- lime (CaO), pressure: 5 GPa: PBE0 calculated VBM–CBM gap 6.45 eV [expt.: CaO (Fm-3m) at ambient pressure: band gap = 6.9 eV (direct, optical)]
- VWC₂ [P4̄m2]: PBEsol softest optical mode frequency at q = 0 (negative if unstable) 127.6 1/cm